{"formula": "adsorbate-free InP(110)", "case": "band of the Hf-Cl stretch of Cl bonded to Hf (one mode per cell) at the reacting site after the step HfCl4 → HfCl3* + Cl*, slab model with a cell area of 1.5 nm²", "xc": "PBEsol", "remark": "the product may have lower forms", "harmonic vibrational frequency [cm^-1]": 405}
{"formula": "diffusion of subsurface P toward the Ni/Si-terminated NiSi(111) surface", "case": "axes b < a < c, 1.3 P atoms/nm², from its most stable site 2.15 to 4.3 Å deep to that up to 2.15 Å deep", "xc": "BEEF-vdW on rescaled rev-vdW-DF2 geometries", "remark": "not checked against measurements; metastable, as a structure with a displaced host atom lies over 1 eV lower; the saddle leads to a state with a displaced host atom; not the effective barrier, as the route passes a lower minimum that would trap the atom", "saddle-point energy relative to the initial site, ZPE not included [eV]": 0.01}
{"formula": "monoclinic hafnium oxide", "sg": "P21/c, #14", "case": "tin–hydrogen defect pair (Sn_Hf–H_i), spin-polarized, total moment 1 μB at charge state 0 and 0 μB at charge state -1, not the lowest-energy structure but a metastable one at charge state -1", "xc": "DD-r2SCAN + one-dimensional multiphonon theory with HSE06 coupling", "remark": "one charge is never the lowest (negative U); such values missed their lab check badly, and real capture can be far faster", "electron capture cross-section σ_n at 300 K via direct multiphonon emission, defect charge q = 0 before capture [cm²]": 4.9e-16}
{"formula": "gas-phase dissociation SeMe(OtBu) → Se(OtBu) + CH3", "xc": "ωB97M-V//ωB97X-D3(BJ)", "remark": "not checked against measurements", "bond dissociation energy (BDE) at 0 K [eV]": 2.50}
{"formula": "wurtzite ZnO with 8.33% Li and 8.33% Y on the cation sublattice", "case": "unstressed, one Zn40Li4Y4O48 SQS, +P to −P along the lowest unconstrained path located, 48 f.u. switched", "xc": "PBEsol", "remark": "not checked against measurements", "ferroelectric switching barrier [meV per formula unit]": 42.0}
{"formula": "sapphire (alumina)", "case": "tantalum interstitial defect (Ta_i), charge +2, spin 1/2, about Ci symmetry, nucleus: O with 4 Al at 1.90 to 2.22 Å and 1 Ta at 2.08 Å, 2.08 Å from the atom with the most spin, mean of 2 alike", "xc": "HSE06", "remark": "this charge is never the stable one", "principal component of A(¹⁷O) with the smallest absolute value [MHz]": 4.53, "intermediate-magnitude principal value of the ¹⁷O hyperfine tensor [MHz]": 5.22, "largest-magnitude principal value of the ¹⁷O hyperfine tensor [MHz]": -10.2, "core-polarisation term of the isotropic ¹⁷O HFCC [MHz]": 2.59}
{"formula": "silicon", "sg": "Fd-3m, #227", "case": "Pt_i at the undissociated 60° dislocation core, Burgers vector 1/2⟨110⟩, line along ⟨110⟩, glide plane (111), core structure: glide set, with a 5/7 ring and its core atoms paired along the line, one defect per 15.4 Å of line", "xc": "r²SCAN", "remark": "this method missed its lab check; the clean dislocation would itself be charged", "binding energy to the dislocation in charge state 0 (positive = attractive) [eV]": 1.46}
{"formula": "Ru(CO)5 on the Al/Ru-terminated (110) surface of RuAl", "xc": "optB88-vdW//rev-vdW-DF2", "remark": "the same calculation in rev-vdW-DF2 missed its lab check; a pose with a barely broken bond is lower; some starts fell apart, so it may be short-lived", "adsorption energy E_ads (negative = bound) [eV]": -4.01, "ΔE_form (ref. Ru(s), CH4(g), H2O(g), H2(g)) [eV]": 5.83}
{"formula": "near-interface V_O–F defect in the o-Hf0.5Zr0.5O2(100)/a-SiO2 stack", "case": "orthorhombic Hf0.5Zr0.5O2 side, distance to interface 1 = 3.0 Å", "xc": "r²SCAN", "remark": "one site in one model; a nearby site is lower; a lower state of another sort isn't counted; not checked against measurements", "passivation reaction energy with F2 molecules as atom reservoir (exothermic if negative), Fermi level at midgap of orthorhombic Hf0.5Zr0.5O2 [eV]": -5.19, "passivation reaction energy (negative if exothermic) from HF, releasing 1/2 H2 (Fermi level at mid-gap of orthorhombic Hf0.5Zr0.5O2) [eV]": -2.38}
{"formula": "4H-SiC", "sg": "P63mc", "case": "interstitial Ag, 4H polytype, charge 0, spin 1/2, about Cs symmetry, nucleus: Si with 3 C at 1.79 to 1.96 Å, 1 Ag at 2.15 Å and 3 Si at 2.44 to 2.55 Å, with the most spin", "xc": "r2SCAN on HSE06 geometries", "remark": "this charge is never the stable one", "N↑ − N↓ in the atom's Voronoi cell [electrons]": 0.329}
{"formula": "gaseous LaCl2(OtBu)", "case": "name: (tert-butoxo)dichlorolanthanum", "xc": "G0W0@ωB97X-D3(BJ)//ωB97X-D3(BJ)", "remark": "not checked against measurements", "ionisation energy of occupied level 13, counted from the highest, degenerate levels grouped [eV]": 22.6, "ionisation energy of occupied level 14, counted from the highest, degenerate levels grouped [eV]": 22.7, "ionisation energy of occupied level 15, counted from the highest, degenerate levels grouped [eV]": 23.2, "ionisation energy of occupied level 16, counted from the highest, degenerate levels grouped [eV]": 24.3, "ionisation energy of occupied level 17, counted from the highest, degenerate levels grouped [eV]": 26.6, "ionisation energy of occupied level 18, counted from the highest, degenerate levels grouped [eV]": 26.8}
{"formula": "ordered Hf0.5Zr0.5O2", "sg": "Pc, #7", "case": "yttrium–yttrium defect pair (Y_Hf–Y_Zr), polar orthorhombic phase, Hf and Zr in alternate (001) planes, charge -1, spin 1/2, about C1 symmetry, nucleus: Hf with 7 O at 2.05 to 2.21 Å, 2.16 Å from the atom with the most spin", "xc": "DD-PBE0 on HSE06 geometries", "remark": "this charge is never the stable one; the isotropic part lacks core polarization", "A_iso(¹⁷⁷Hf) [MHz]": -19.9, "dipolar ¹⁷⁷Hf hyperfine coupling constant T (A∥ = a_iso + 2T) [MHz]": 0.63}
{"formula": "amorphous ternary oxide containing gallium and zinc in a mole ratio of 1 to 1", "case": "O atom (bonded to 1 Ga and 2 Zn; 2.80 Å from the defect) at interstitial H (charge -1; as H on metal; nearest metals Ga at 1.6 Å, Zn at 2.2 Å, Ga at 2.5 Å, Zn at 2.9 Å and Zn at 3.0 Å)", "xc": "r²SCAN", "remark": "such values missed their lab check; a learned potential made the glass; usually not the lowest form at this charge", "¹⁷O quadrupole coupling constant (C_Q) [MHz]": 5.23, "asymmetry parameter η of the electric field gradient tensor": 0.82}
{"formula": "amorphous indium gallium zinc oxide with an atomic ratio of In:Ga:Zn = 2:1:3", "case": "In atom (bonded to 5 O; to 6 O without the defect; 3.04 Å from the defect) at interstitial H (charge -1; as H on metal; nearest metals Zn at 1.7 Å, Zn at 1.7 Å, Zn at 2.5 Å, Zn at 2.7 Å and In at 3.0 Å)", "xc": "r²SCAN", "remark": "such values missed their lab check, which had only other elements; a learned potential made the glass; usually not the lowest form at this charge; includes a lasting rearrangement of the glass", "QCC C_Q for In-115 [MHz]": -291, "asymmetry parameter η of the electric field gradient tensor": 0.81}
{"formula": "amorphous ternary oxide containing indium and zinc in a mole ratio of 2 to 1", "case": "O atom (bonded to 3 In and 1 Zn; 2.97 Å from the defect) at an O vacancy holding one H (charge -1; as H on metal; the missing O was bonded to 3 In and 1 Zn; nearest metals In at 1.9 Å, In at 2.1 Å, In at 2.6 Å, Zn at 2.7 Å and In at 2.9 Å)", "xc": "HSE06 on r2SCAN geometries", "remark": "such values missed their lab check; a learned potential made the glass; it may ionize in a larger cell; metals trap two of the electrons, and in HSE06 such forms are almost never as stable as charge +1; the sign means little, as η is near 1", "¹⁷O quadrupole coupling constant (C_Q) [MHz]": -3.27}
{"formula": "the reaction AlH(CH3)2* → AlH(CH3)* + CH3* on Al/Ir-terminated IrAl(110) precovered with 7.8 Cl per nm²", "case": "1.02 nm² cell", "xc": "optB88-vdW//rev-vdW-DF2", "remark": "the same calculation in rev-vdW-DF2 missed its lab check on clean surfaces' barriers; the saddle has no imaginary mode on a rigid slab; the surface itself rearranges; the layer rearranges into a higher form than its reference, and a lower one may exist; the barrier may be too low, as DFT didn't follow the whole path; any barrier to entering the layer is left out", "transition-state energy referenced to the vapour-phase reactant [eV]": -0.97}
{"formula": "gas-phase dissociative ionization e⁻ + Ir(NMe2) → Ir + NMe2⁺ (rearranged) + 2 e⁻", "xc": "B2GP-PLYP-D3(BJ)//ωB97X-D3(BJ)", "remark": "not checked against measurements", "reaction threshold energy from thermochemistry at 0 K [eV]": 8.67}
{"formula": "RuO2", "sg": "P42/mnm", "case": "He trapped at a vacancy of Ru, He next to 6 O", "xc": "r²SCAN", "remark": "run without spin, though r2SCAN would give the crystal moments", "lowest of the three local vibrational mode energies of He (host atoms fixed) [meV]": 36, "energy quantum of the second-highest of the three localised helium vibrations with the host held fixed [meV]": 51, "highest He vibrational frequency ħω in the rigid-lattice approximation [meV]": 66}
{"formula": "bare β-Si3N4(10-10)", "case": "recoil ejection of Si from the surface, primary knock-on atom Si, 0.08 Å deeper than the outermost atom, 3 Si–N bonds to the slab, directed along the normal toward vacuum, 1.32 nm² cell, 0 K", "xc": "r2SCAN+rVV10 on r2SCAN geometries", "remark": "not checked against measurements", "energy to remove a neutral Si atom to infinity without relaxation [eV]": 13.63}
{"formula": "elementary step Ir(acac)(CO)2* → Ir(CH3C(O)CC(CH3)O)(CO)2* + H* on Si-precovered Ir(211) (2.2 Si/nm²)", "case": "1.82 nm² cell, acac: acetylacetonate", "xc": "rev-vdW-DF2", "remark": "this method missed its lab check on clean surfaces' barriers; it binds differently on the clean surface", "ΔΔE_TS (covered − clean, each vs. gas phase) [eV]": 0.64}
{"formula": "amorphous indium gallium zinc oxide with an atomic ratio of In:Ga:Zn = 5:1:6", "case": "Zn atom (bonded to 4 O; 3.15 Å from the defect) at an O vacancy with one H 2.0 Å away (charge -1; as H on metal; the missing O was bonded to 1 In, 1 Ga and 1 Zn; the metals nearest to the vacant site are Zn at 1.6 Å, Ga at 1.7 Å, In at 2.3 Å, Zn at 3.4 Å and In at 3.4 Å)", "xc": "r²SCAN", "remark": "such values missed their lab check; a learned potential made the glass; it may ionize in a larger cell; metals trap two of the electrons, and in HSE06 such forms are almost never as stable as charge +1", "zinc-67 quadrupolar coupling C_Q [MHz]": -17.3, "asymmetry parameter η of the electric field gradient tensor": 0.65}
{"formula": "wurtzite zinc oxide", "case": "silver–nitrogen defect pair (Ag_Zn–N_O), charge 0, spin 1, about C1 symmetry, nucleus: O with 3 Zn at 1.93 to 1.94 Å and 1 Ag at 2.25 Å, 3.44 Å from the atom with the most spin", "xc": "r2SCAN on HSE06 geometries", "remark": "the ground state is unsure", "¹⁷O quadrupole coupling constant [MHz]": 1.08, "N↑ − N↓ in the atom's Voronoi cell [electrons]": 0.063}
{"formula": "sinoite (disilicon dinitride oxide)", "case": "boron–carbon defect pair (B_Si–C_N), charge -1, spin 1/2, about C1 symmetry, nucleus: O with 1 B at 1.49 Å and 1 Si at 1.59 Å, 2.56 Å from the atom with the most spin", "xc": "PBEsol on HSE06 geometries", "¹⁷O A_iso [MHz]": -11.8, "axial component of the ¹⁷O hyperfine tensor, (A∥ − A_iso)/2 [MHz]": -5.49, "¹⁷O quadrupole coupling constant [MHz]": -6.04, "N↑ − N↓ in the atom's Voronoi cell [electrons]": 0.035}
{"formula": "amorphous InGaZnO4", "case": "Zn atom (neighbours O at 1.92, 2.00, 2.01 and 2.02 Å; nearest metal Zn at 2.92 Å; 3.98 Å from the defect) at an O vacancy with one H 2.9 Å away (charge 0; as H on metal; the missing O was bonded to 3 In and 1 Ga; the metals nearest to the vacant site are In at 1.8 Å, In at 2.2 Å, Ga at 2.2 Å, In at 3.4 Å and In at 3.6 Å)", "xc": "r²SCAN", "remark": "not checked against measurements; a learned potential made the glass; it may ionize in a larger cell; the isotropic part lacks core polarization; this form is never the stable one in HSE06", "⁶⁷Zn isotropic hf coupling [MHz]": 15.9, "smallest-magnitude ⁶⁷Zn A-tensor principal component [MHz]": 15.2, "intermediate-magnitude ⁶⁷Zn A-tensor principal component [MHz]": 15.5, "largest-magnitude principal value of the ⁶⁷Zn hyperfine tensor [MHz]": 16.9}